DFT results

DFT-HSE06 predicts that the point defect Cu(i) in cubic magnesium oxide (No. 225) (charge state +2, 1 unpaired electron) (remark: its small supercell probably lowers the symmetry) has a distance from Cu to O (the 2 nearest O) of 1.79 Å, a distance from Cu to O (the 3rd nearest O) of 1.96 Å, a distance from Cu to O (the 4th nearest O) of 1.99 Å, a distance from Cu to Mg (the nearest Mg) of 2.17 Å, a distance from Cu to Mg (the 2nd nearest Mg) of 2.19 Å and a distance from Cu to Mg (the 3rd to 4th nearest Mg) of 2.32 Å.
DFT-PBEsol predicts that the point defect Cu(i) in rutile tin dioxide (charge state +2, 1 unpaired electron) has a distance from Cu to O (the 2 nearest O) of 1.86 Å, a stretching force constant between Cu and O (the 2 nearest O) of 13.0 eV/Å², a distance from Cu to O (the 3rd to 6th nearest O) of 2.22 Å, a stretching force constant between Cu and O (the 3rd to 6th nearest O) of 0.9 eV/Å², a distance from Cu to Sn (the 2 nearest Sn) of 2.64 Å and a stretching force constant between Cu and Sn (the 2 nearest Sn) of 5.3 eV/Å².